La3Rh2In3 (P-62m)
functional: HSEsol
volume per atom: 24.8 Å³/atom

MoPtPdNi (P4mm)
functional: PET-OMat-S (machine-learned potential)
c44: 108.3 GPa
Poisson's ratio (Voigt–Reuss–Hill average): 0.324
longitudinal wave velocity of the polycrystalline aggregate: 4.914 km s⁻¹
transverse wave speed c_T in a polycrystalline solid: 2.510 km s⁻¹
Debye temperature Θ_D from the average sound velocity: 345.3 K